| formula | system | method | remark | ΔE vs. the mean of the q+1 and q−1 charge states (state q never stable if ΔE > 0) [eV] |
|---|---|---|---|---|
| a-InGaZnO4 (cooling rate 3 K/ps) | O vacancy (charge +1; the missing O was bonded to 2 In and 1 Ga; nearest metals In at 2.0 Å, Ga at 2.0 Å, In at 2.1 Å, Ga at 3.3 Å and Zn at 3.5 Å) | hybrid DFT (HSE06) | not checked against measurements; a learned potential made the glass; it may ionize in a larger cell | 1.01 |